crystal	space group	theory	result
BaCsH6Ir	F-43m, No. 216	DFT (PBEsol)	static dielectric constant ε_0 10.2
AuInPd2	P4mm	r2SCAN meta-GGA	crystal density 12.80 g/cm^3; mean NN distance 2.777 Å; cell parameter a 3.471 Å; lattice constant c 5.652 Å; mean first-shell distance ⟨R⟩ for the Pd site 2.954 Å
NaRb2TlF6	R-3	DFT-LDA	calculated E_g 3.62 eV
Pb3Sn2Te6Zn	C2/m, No. 12	AM05	calculated E_g 0.19 eV